Calculated properties

The substitutional Al-S pair (both on Ru sites) in ruthenium (No. 194) (96-site supercell, pair separation 3.63 Å, lattice-site separation 3.79 Å, 2 common host neighbors) was studied in RPBE on rescaled r2SCAN geometries (remark: the same calculation in r2SCAN missed its lab check on indium's pairs in Cu and Ag; the interaction reaches far, so further shells and periodic images may matter), where its binding energy of the complex (positive if association is favoured) equals 0.020 eV.
Within RPBE on r2SCAN+rVV10 geometries, one Zr atom on free-standing monolayer 1H-MoSe2 with two neighbouring empty Se columns (remark: the same calculation in r2SCAN+rVV10 missed its lab check; at its deepest site the atom has taken the place of one Mo, which it pushed off) is found to have an E_bind at the most favourable binding site, free-atom reference, positive when bound of 5.99 eV and a relative energy of the deepest site (zero: adatom on pristine sheet) of -4.10 eV.
The Pt_Ni-H_i pair in nickel monosilicide (No. 62) (MnP prototype, 96-site cell, d = 3.73 Å, non-overlapping host neighbour shells, H neighbours: 3 Ni + 2 Si) was studied in RPBE on rescaled r2SCAN geometries (remark: not checked against measurements), where its binding energy of the complex (positive if association is favoured) equals 0.003 eV.
Within DFT-r2SCAN, the Mn–Mn solute pair (both atoms on Cu lattice sites) in copper dialuminide (No. 140) (modelled in a 96-site supercell of the θ phase) (remark: not checked against measurements; the functionals find different magnetic states) is found to have a binding energy (most stable structure identified, positive for attraction and negative for repulsion) of 0.212 eV.
The Cl-H pair (Cl on Mo's site and interstitial H) in Mo (Im-3m) (108-site supercell, 2.20 Å apart, sharing no host neighbours, H beside 3 Mo) was studied in DFT-r2SCAN (remark: not checked against measurements), where its binding energy of the complex (positive if association is favoured) equals 0.663 eV.
single Sn atom on suspended single-layer 1H-MoTe2 with one V_Te in the top face was studied in RPBE on r2SCAN+rVV10 geometries (remark: the same calculation in r2SCAN+rVV10 missed its lab check), where its E_bind at the most favourable binding site, free-atom reference, positive when bound equals 2.90 eV, its saddle-point energy for passing through, measured from the free-atom limit equals 1.36 eV, its relative energy of the deepest site (zero: adatom on pristine sheet) equals -2.20 eV and its ΔE_TS for passing through the sheet (ref. adatom on pristine sheet) equals 2.06 eV.
one Mn atom adsorbed on 6% biaxially tensile-strained free-standing pristine monolayer h-BN was studied in r2SCAN+rVV10 (remark: this method missed its lab check), where its E_bind at the most favourable binding site, free-atom reference, positive when bound equals 0.16 eV, its saddle-point energy for passing through, measured from the free-atom limit equals 2.70 eV, its energy change on moving one Mn atom from the bulk to its most stable site equals 3.29 eV and its energy relative to bulk Mn at the transition state for passing through equals 6.16 eV.
Al on one Ir site paired with F displaced from the center of a second, vacant Ir site in iridium (No. 225) (108-site supercell, pair separation 1.81 Å, lattice-site separation 2.72 Å, no common host neighbors, F coordinated by 2 Ir) was studied in DFT-r2SCAN (remark: this method missed its lab check on indium's pairs in Cu and Ag; may include binding to the vacancy beside F), where its binding energy of the complex (positive if association is favoured) equals 1.007 eV.
one Hf atom on free-standing monolayer 1H-WSe2 with two neighbouring empty Se columns was studied in rev-vdW-DF2 on r2SCAN+rVV10 geometries (remark: the same calculation in r2SCAN+rVV10 missed its lab check; at its deepest site the atom has taken the place of one W, which it pushed off), where its E_bind at the most favourable binding site, free-atom reference, positive when bound equals 6.03 eV and its relative energy of the deepest site (zero: adatom on pristine sheet) equals -4.39 eV.
Within RPBE on rescaled r2SCAN geometries, the H-O interstitial pair in rhodium (No. 225) (108-site cell, pair separation 2.20 Å, no common host neighbours, H with 3 and O with 4 Rh neighbours) (remark: not checked against measurements) is found to have a binding energy of the complex (positive if association is favoured) of -0.086 eV.
Within rev-vdW-DF2 on r2SCAN+rVV10 geometries, single Mg atom on unsupported 1H-phase MoSe2 monolayer with one substitutional O at an upper-face Se site (remark: the same calculation in r2SCAN+rVV10 missed its lab check) is found to have an E_bind at the most favourable binding site, free-atom reference, positive when bound of 1.03 eV, a saddle-point energy for passing through, measured from the free-atom limit of 3.26 eV, a relative energy of the deepest site (zero: adatom on pristine sheet) of -0.68 eV and a ΔE_TS for passing through the sheet (ref. adatom on pristine sheet) of 3.61 eV.
one Se atom on free-standing graphene with a divacancy whose 4 rim atoms each carry one H was studied in rev-vdW-DF2 on r2SCAN+rVV10 geometries (remark: barely checked against measurements; a lower state that displaces an atom of the sheet isn't counted), where its E_ads at the preferred site (vs. isolated atom, > 0 if bound) equals 1.35 eV.
atomic carbon (one atom) on free-standing pristine ML 1H-WS2 was studied in rev-vdW-DF2 on r2SCAN+rVV10 geometries (remark: barely checked against measurements; a lower state that displaces an atom of the sheet isn't counted), where its E_ads at the preferred site (vs. isolated atom, > 0 if bound) equals 3.00 eV.
Within RPBE on rescaled r2SCAN geometries, the N-O interstitial pair in ruthenium aluminide (No. 221) (CsCl type structure, 108-site supercell, 4.22 Å apart, sharing 1 host neighbour, N beside 2 Al and 4 Ru, O beside 2 Al and 3 Ru) (remark: not checked against measurements; the interaction reaches far, so further shells and periodic images may matter) is found to have a binding energy of the complex (positive if association is favoured) of -0.088 eV.
one Re atom on a free-standing octahedral (1T) TiS2 monolayer missing one S atom from the upper face and a nearest S atom from the lower face was studied in RPBE on r2SCAN+rVV10 geometries (remark: the same calculation in r2SCAN+rVV10 missed its lab check; includes a lasting relaxation of the sheet; the empty opening is metastable; a lower state that displaces an atom of the sheet isn't counted), where its E_bind at the most favourable binding site, free-atom reference, positive when bound equals 4.88 eV and its relative energy of the deepest site (zero: adatom on pristine sheet) equals -0.57 eV.
The Ti–Ti solute pair (both atoms on Co lattice sites) in cobalt (No. 225) (108-site supercell, separation 4.98 Å, lattice-site separation 4.97 Å, 1 shared host neighbour(s), ferromagnetic alignment) was studied in DFT-r2SCAN (remark: this method missed its lab check on indium's pairs in Cu and Ag; r2SCAN overstates cobalt's moment), where its binding energy of the complex (positive if association is favoured) equals 0.041 eV.
one H atom on free-standing pristine monolayer 1H-WS2 was studied in rev-vdW-DF2 on r2SCAN+rVV10 geometries (remark: barely checked against measurements), where its E_ads at the preferred site (vs. isolated atom, > 0 if bound) equals 0.54 eV and its E_ads(½ H2) at the deepest site equals 1.88 eV.
Within RPBE on rescaled r2SCAN geometries, the substitutional Ta-S pair (both on Cu sites) in copper (No. 225) (108-site supercell, pair separation 2.46 Å, lattice-site separation 2.53 Å, 4 common host neighbors) (remark: the same calculation in r2SCAN missed its lab check on indium's pairs in Cu and Ag; the interaction reaches far, so further shells and periodic images may matter) is found to have a binding energy of the complex (positive if association is favoured) of 0.289 eV.
one Br guest atom on free-standing monolayer 1H-WSe2 with a top-and-bottom pair of V_Se (closest possible) was studied in HSE06-D3(BJ) on r2SCAN+rVV10 geometries (remark: barely checked against measurements), where its E_ads at the preferred site (vs. isolated atom, > 0 if bound) equals 3.10 eV, its E_ads(½ Br2) at the deepest site equals -1.95 eV and its change in adsorption energy from the pristine sheet to the deepest site, negative if more strongly bound equals -2.25 eV.
a lone Ti atom on unsupported monolayer 1H-MoS2 with one S vacancy on the upper face, under 4% in-plane biaxial tension was studied in rev-vdW-DF2 on r2SCAN+rVV10 geometries (remark: the same calculation in r2SCAN+rVV10 missed its lab check), where its E_bind at the most favourable binding site, free-atom reference, positive when bound equals 5.78 eV, its saddle-point energy for passing through, measured from the free-atom limit equals -2.95 eV, its relative energy of the deepest site (zero: adatom on pristine sheet) equals -2.87 eV and its ΔE_TS for passing through the sheet (ref. adatom on pristine sheet) equals -0.04 eV.
Within HSE06+rVV10 on r2SCAN+rVV10 geometries, one Ca atom on a free-standing octahedral (1T) SnS2 monolayer missing one S atom from the upper face and a nearest S atom from the lower face (remark: the same calculation in r2SCAN+rVV10 missed its lab check) is found to have an E_bind at the most favourable binding site, free-atom reference, positive when bound of 4.57 eV and a relative energy of the deepest site (zero: adatom on pristine sheet) of -0.78 eV.
Within r2SCAN+rVV10, one S atom on free-standing graphene with a six-atom hole (one ring) whose 6 rim atoms each carry one H (remark: barely checked against measurements; a lower state that displaces an atom of the sheet isn't counted) is found to have an E_ads at the preferred site (vs. isolated atom, > 0 if bound) of 1.47 eV and a change in adsorption energy from the pristine sheet to the deepest site, negative if more strongly bound of -0.90 eV.
one Ta atom on free-standing pristine monolayer WSe2 in the 1H phase, under 4% biaxial tension was studied in r2SCAN+rVV10 (remark: this method missed its lab check), where its E_bind at the most favourable binding site, free-atom reference, positive when bound equals 6.07 eV and its energy change on moving one Ta atom from the bulk to its most stable site equals 2.23 eV.
Within rev-vdW-DF2 on r2SCAN+rVV10 geometries, Cs adatom on free-standing 1H-WSe2 monolayer with a WSe_6 vacancy, one W removed with all six nearest Se (remark: the same calculation in r2SCAN+rVV10 missed its lab check; the empty opening is metastable) is found to have an E_bind at the most favourable binding site, free-atom reference, positive when bound of 3.43 eV, a saddle-point energy for passing through, measured from the free-atom limit of -2.32 eV, a relative energy of the deepest site (zero: adatom on pristine sheet) of -2.31 eV and a ΔE_TS for passing through the sheet (ref. adatom on pristine sheet) of -1.20 eV.